First-principles data

HSEsol predicts that Y3SbO6 in R3 has a volume of 15 Å³ per atom.
DFT (r2SCAN) predicts that Ni7AsP2 in I4/mmm, No. 139 has a volume of 11 Å³ per atom.
the study of adsorption in HSE06 (starting from r2SCAN's structures) gives a Mg2ZnO3(10-12) slab in P-3m1, No. 164 (remark: at this coverage) a HSE06-calculated hydrogen adsorption energy ΔE_H of 1.40 eV.
DFT (r2SCAN) gives La7Ag8ZrO16 in Cm, No. 8 (remark: the magnetic order is undecided) a largest site-resolved magnetic moment of 0.06 Bohr magnetons and a μ_0M of 0.02 T.